Within HSE, the (001) surface plane of Sc2ZrN3 (Immm) (14.3 Å film) is found to have a DOS near EF (about ±0.2 eV) of 0.251 states/eV per atom.

The (001) surface of Pd2AuCu2 (C2/m) (4.3 Å film) was studied in HSE, where its DOS near EF (about ±0.2 eV) equals 0.328 states/eV per atom.

The (11-20) surface of CoPtNiSi3 (R3m) (7.4 Å film) was studied in r²SCAN (remark: doubtful: the cells may differ in a second way, such as a distortion that only some of them made, so their differences needn't come from the stated change), where its DOS near EF (about ±0.2 eV) equals 0.499 states/eV per atom.

Within HSE, TaMo2 (P4/mmm) is found to have a DOS near EF (about ±0.2 eV) of 0.378 states/eV per atom.

Within BEEF-vdW, a (010) film of Ag5Cu (about 8 Å thick ({11-20} on the underlying hexagonal axes), with Au for the outermost Ag) is found to have a DOS near EF (about ±0.2 eV) of 0.279 states/eV per atom.

The (010) surface plane of PdAu6In2 (C2/m) (4.1 Å film) was studied in r²SCAN (remark: doubtful: the cells may differ in a second way, such as a distortion that only some of them made, so their differences needn't come from the stated change), where its DOS near EF (about ±0.2 eV) equals 0.243 states/eV per atom.

The (110) surface of Ti5NbCo4 (P4/mmm) (4.2 Å film) was studied in optB88-vdW, where its DOS near EF (about ±0.2 eV) equals 1.081 states/eV per atom and its maximum atom-resolved spin moment equals 0.002 μ_B.

Within rev-vdW-DF2, Ta2ReS5Se (Cm) is found to have a DOS near EF (about ±0.2 eV) of 0.388 states/eV per atom.

A (10-10) film of YAgSn (about 8 Å thick, with Zn for the outermost Ag) was studied in GGA-PBEsol, where its DOS near EF (about ±0.2 eV) equals 0.683 states/eV per atom.

Within r²SCAN, MgZrPtPd (F-43m) is found to have a DOS near EF (about ±0.2 eV) of 0.577 states/eV per atom and a mean Fermi velocity ⟨vF⟩ of 5.820 10⁵ m/s.

Within GGA-PBEsol, the (001) surface plane of Pd6Au5In (Immm) (18.7 Å film) (remark: doubtful) is found to have a DOS near EF (about ±0.2 eV) of 0.536 states/eV per atom.

Within GGA-PBEsol, the (111) surface plane of Sc2Ir6B (Fm-3m) (13.8 Å film) is found to have a DOS near EF (about ±0.2 eV) of 0.713 states/eV per atom.